Simulation summary

## sarcopside-type nickel orthophosphate in P2₁/c
Boltzmann equation in r²SCAN+U results
coherence fraction κC/κL at 300 K (r2SCAN+U, BTE): 4.00 %
average phonon linewidth-to-frequency ratio at 300 K from the Boltzmann transport equation with r2SCAN+U: 1.50 %

## Ni₂Mo₃O₈ in P6₃mc
r²SCAN+U results
enthalpy of formation: -1.67 eV/atom